{"formula": "niobium nickel arsenide (NbNiAs)", "sg": "Pnma, orthorhombic", "case": "(100) face, 9.4-Å-thick slab", "xc": "TM", "calculated band-gap energy [eV]": 0.00}
{"formula": "CdPtSi", "sg": "Pnma", "xc": "r2SCAN+rVV10", "electronic density of states near the Fermi level (within about 0.4 eV) [states/eV per atom]": 0.291}
{"formula": "Si4GeSn3", "sg": "Pmm2, orthorhombic", "case": "Ga_Si center (site 3 of 3), on 1 of 16 sublattice sites", "xc": "optPBE-vdW", "electronic density of states near the Fermi level (within about 0.4 eV) [states/eV per atom]": 0.172}
{"formula": "Pd2TeSeO6", "sg": "Cm, monoclinic", "xc": "r2SCAN+rVV10", "remark": "doubtful", "harmonic average of the effective mass of holes over crystal directions [m_0]": 2.279}